crystal  space group  system  theory  calculated band gap [eV]
Ni₂Ce₃O₆  I4/mmm  -  WC  0.00
ScCsSe₂  R3m  -  HSE06  2.36
PtLaSb  F-43m  fixed LaNiSb cell  HSEsol  1.07
Fe₂PbI₆  C2/m  -  B3LYP  2.35
GeSi₂  P-3m1  at 0.5 gigapascals  PBEsol  0.43
Al₂PtNi  P4/mmm  [001] axis strained uniaxially by +0.8%  PBEsol  0.00
molybdenum trisulphide (MoS₃)  P6₃  -  LC-ωPBE  5.20
Cs2TlInF6  Fm-3m  -  GLLB-SC  6.84
Sn2ZrF8  C2/m  -1.2% biaxial strain in the (001) plane  DD-RSH-CAM  6.70
In₂Ni₃Ge  P6/mmm  fixed Ni₃In₂Sn cell  r²SCAN  0.00
CsTlHgS2  P2/c  -  DSH+SOC  2.77
BaP  P-6m2  -  LAK  0.84